Simulation summary

Formula	Case	Theory	Remark	Result
clean Mo(110)	reaction Mo(NtBu)2(NMe2)2 → Mo(NtBu)2(NMe2)* + NMe2* (Mo(NtBu)2(NMe2)2 = bis(tert-butylimido)bis(dimethylamido)molybdenum) at a full inhibitor layer of butanal (bound by butanal → C4H7O* + ½ H2; 5.9 per nm²), less one molecule per cell,, 1.54 nm² supercell, gas pressure 10 Pa	transition-state theory on rev-vdW-DF2//r2SCAN+rVV10	not checked against measurements; a structure isn't fully relaxed; from a constrained structure, not a true saddle; with estimated vibrations	Arrhenius activation energy of the surface reaction starting from the adsorbed state at 250 °C 5.23 eV; decadic logarithm of the rate coefficient in s⁻¹ for reaction out of the adsorbed state at 250 °C -41.9; log10 of the reactive uptake coefficient at 250 °C -56.6
amorphous Si3N4 with surface densities of 4.3 NH2 and 4.3 NH per nm²	reaction Ru(tmm)(CO)3 → Ru(tmm)(CO)2* + CO (Ru(tmm)(CO)3 = tricarbonyl(trimethylenemethane)ruthenium) at a full inhibitor layer of benzenethiol (bound by PhSH + NH2* → C6H5S* + NH3; 3.4 per nm²), 1.16 nm² supercell, gas pressure 10 Pa	transition-state theory on HSE06-D3(BJ)//r2SCAN+rVV10	not checked against measurements; a higher saddle may lie on the way; from a constrained structure, not a true saddle; its edge-sharing tetrahedra may be unusually reactive; one patch of a glass that a learned potential made; the slab has a lower form; with estimated vibrations	Arrhenius activation energy of the surface reaction starting from the adsorbed state at 250 °C 3.09 eV; decadic logarithm of the rate coefficient in s⁻¹ for reaction out of the adsorbed state at 250 °C -16.4; log10 of the reverse rate constant in s⁻¹ at 250 °C 11.5; log10 of the reactive uptake coefficient at 250 °C -30.0
amorphous SiO2 surface bearing 4.1 OH groups per nm²	reaction O-H* + MoO2Cl2 → O-MoO2Cl* + HCl at a full inhibitor layer of (3-aminopropyl)triethoxysilane (bound by APTES + H* → SiC7H18NO2* + C2H6O; 1.4 per nm²), less one molecule per cell,, 1.45 nm² supercell, gas pressure 10 Pa	transition-state theory on HSE06-D3(BJ)//r2SCAN+rVV10	not checked against measurements; one patch of a glass that a learned potential made; the slab has a lower form; with estimated vibrations	Arrhenius activation energy of the surface reaction starting from the adsorbed state at 400 °C 1.27 eV; decadic logarithm of the rate coefficient in s⁻¹ for reaction out of the adsorbed state at 400 °C 3.7; log10 of the reverse rate constant in s⁻¹ at 400 °C 7.9; log10 of the reactive uptake coefficient at 400 °C -5.5
amorphous Al2O3 with 7.2 OH per nm²	reaction [C6H5O]* + MoCl5 → Cl* + [C6H5O]MoCl4 at a full inhibitor layer of phenol (bound by phenol + OH* → C6H5O* + H2O; 3.6 per nm²), less one molecule per cell,, 1.11 nm² cell, gas at 10 Pa	transition-state theory on HSE06-D3(BJ)//r2SCAN+rVV10	not checked against measurements; from a constrained structure, not a true saddle; one patch of a glass that a learned potential made; the products lie above the transition state; the slab has a lower form; with estimated vibrations	Arrhenius activation energy of the surface reaction starting from the adsorbed state at 400 °C 1.20 eV; decadic logarithm of the rate coefficient in s⁻¹ for reaction out of the adsorbed state at 400 °C 4.2; log10 of the reactive uptake coefficient at 400 °C -2.2